Calculated properties

CH2C(C)CH* → CH2CCH* + C* on Ru(10-11) | r2SCAN+rVV10//rev-vdW-DF2 (remark: not checked against measurements) | surface reaction energy ΔE, each adsorbate in its own cell: -0.87 eV